Computed values

Calculations on the band of the Al-O stretch of OH bonded to Al and Hf (one mode per cell) at the reacting site after the step O-H* + HfCl4 → O-HfCl3* + HCl on AlN(10-10), with one OH on each top Al and one H on each top N (0.9 nm² cell) with HSE06-D3(BJ) (remark: not checked against measurements; this method's intensities are noisy here, and weak ones by twofold or more; the product may have lower forms) yield an infrared intensity (per cell, field normal to the surface) of 65 km/mol.
Calculations on the band of the Al-O stretch of O bonded to Al, Ga and In (mixed with the In-O stretch of O bonded to Al, Ga and In; the lower in wavenumber of 2 such; one mode per cell) at the reacting site after the step O-H* + O-AlMe2* → (O)2AlMe* + CH4 (earlier: AlMe3 monomer binds at O-H and loses Me as CH4) on amorphous InGaZnO4 with 6.9 OH per nm² (1.2 nm² cell) with GGA-PBEsol (remark: not checked against measurements; one small patch, and a learned potential made the glass; another conformer than in r2SCAN+rVV10; the product may have lower forms; rough, from few k-points) yield an infrared intensity (per cell, summed over both in-plane directions) of 220 km/mol.
With GGA-PBEsol, we obtain for the band of the O-H stretch of hydrogen-bonded OH bonded to two Al (the higher in wavenumber of 2 such; one mode per cell) at the reacting site before the step O-H* + O-HfCl3* → (O)2HfCl2* + HCl (earlier: HfCl4 binds at O-H and loses Cl as HCl) on hydroxylated α-Al2O3(0001) surface with 15.3 bridging OH groups per nm² (cell area 1.4 nm²) (remark: not checked against measurements; rough, from few k-points) an infrared intensity (per cell, summed over both in-plane directions) of 260 km/mol.
With GGA-PBEsol, we obtain for the band of the Si-O stretch of OH bonded to Hf and Si (one mode per cell) at the reacting site before the step O-HfI3* + H → O-HfI2* + HI (earlier: HfI4 binds at O-H and loses I as HI) on α-cristobalite SiO2(101) surface with 4.9 single silanol groups per nm² (cell area 1.6 nm²) (remark: not checked against measurements; less sure, as it couples to atoms that were held) an infrared intensity (per cell, field normal to the surface) of 40 km/mol.
With r2SCAN+rVV10, we obtain for the band of the skeletal bend at C bonded to three C and Ru (mixed with the skeletal bend at Ru bonded to five C and two Si; the lower in wavenumber of 2 such; one mode per cell) at the reacting site after the step Si-H* + Ru(EtCp)(dmpd) → Si-Ru(EtCp)* + Hdmpd (dmpd = 2,4-dimethylpentadienyl) on Si(100)-(2×1)-H phase with all dimers doubly occupied as H–Si–Si–H (cell area 1.2 nm²) (remark: not checked against measurements; the product may have lower forms) an infrared intensity (per cell, field normal to the surface) of 0.0 km/mol.
Calculations on the band of the skeletal bend at CH bonded to two C and Ru (mixed with the antisymmetric Ru-C stretch of CH bonded to two C and Ru; the lower in wavenumber of 2 such; 2 modes per cell) at the reacting site after the step N-H* + RuCp2 → N-Ru(C5H5)* + CpH on β-Si3N4(0001) (NH2: 6.0 nm⁻², NH: 6.0 nm⁻²) (cell area 1.5 nm²) with rev-vdW-DF2 (remark: not checked against measurements; the product may have lower forms) yield an infrared intensity (per cell, field normal to the surface) of 1.1 km/mol.
Calculations on the band of the bend of CH bonded to two C and Pt (mixed with the C-C stretch of CH bonded to two C and Pt; the 3rd highest in wavenumber of 5 such; 3 modes per cell) at the reacting site after the step Pt(MeCp)Me3 → C9H15Pt* + H* (Pt(MeCp)Me3 dissociates at a C-H bond of the ring's methyl) on Ru(0001) + 1/4 ML O (hcp hollows, 2×2) (cell area 1.0 nm²) with GGA-PBEsol (remark: not checked against measurements; the product may have lower forms) yield an infrared intensity (per cell, field normal to the surface) of 9.3 km/mol.
With GGA-PBEsol, we obtain for the band of the antisymmetric Hf-O stretch of OH bonded to two Hf (mixed with the Hf-F stretch of F bonded to Hf and W; one mode per cell) at the reacting site after the step O-H* + WF6 → O-WF5* + HF on hydroxylated m-HfO2(-111) surface (OH coverage: 2.3 nm⁻² terminal, 2.3 nm⁻² bridging) (cell area 1.3 nm²) (remark: not checked against measurements; other bonds also changed, which the equation doesn't show; the product may have lower forms; less sure, as it couples to atoms that were held) an infrared intensity (per cell, field normal to the surface) of 6.4 km/mol.